N on O's site next to a vacancy of O in rutile SnO2 (P42/mnm) (charge +1) was studied in r2SCAN, where its Sn Bader charge (mean of 2 atoms, 4.6 Å from defect centre) equals 2.57 e and its net Bader charge of one oxygen atom located 5.5 Å from the centre of the defect equals -1.29 e.